DFT results

At the DFT (LDA) level, gamma titanium aluminide (remark: without LO-TO splitting) shows a maximum zone-center phonon frequency (no LO-TO splitting) of 319 cm-1.
At the PET-OMat-S (machine-learned potential) level, Na2LiNiH6 (space group Fm-3m) (remark: without LO-TO splitting) shows a maximum zone-center phonon frequency (no LO-TO splitting) of 1662 cm-1.